At the HSE06 on r2SCAN geometries level, GaAs (F-43m) at a substitutional O doping level of 8.1×10²⁰ cm⁻³ (As-site dopant fraction x = 3.7%) (periodically repeated neutral dopants, lattice constants fixed at the undoped r2SCAN values, no SOC) (remark: not checked against measurements) shows a calculated band gap of the undoped host of 1.318 eV.